{"compound": "Sn2VO6", "space_group": "Pmn21", "method": "r2SCAN+U+rVV10", "formation energy from the elements [eV/atom]": -2.13}
{"compound": "orthorhombic Ga4ScN5", "space_group": "Pmn21", "method": "DFT-r2SCAN", "density [g/cm^3]": 5.67, "decomposition energy ΔEd (compound minus competing phases) [meV per atom]": 61, "cohesive energy [eV/atom]": 4.83}
{"compound": "monoclinic CuAg3TeS", "space_group": "P21", "method": "HSE06+D3", "total magnetic moment per atom [μB per atom]": 0.00}
{"compound": "orthorhombic TiPb2O5", "space_group": "Pbam", "method": "r2SCAN+rVV10", "density [g/cm^3]": 7.99, "decomposition energy ΔEd (compound minus competing phases) [meV per atom]": 74, "cohesive energy [eV/atom]": 5.11}